DFT results

We ran HSE06+D3(BJ) on 3R-molybdenum(IV) sulfide (space group #160) (+2% uniaxial deformation along [0001]) and found that its calculated smallest direct gap is 2.189 eV.

When Sn3InC3N (space group #6) is calculated with HSE06, the calculated smallest direct gap is 1.359 eV.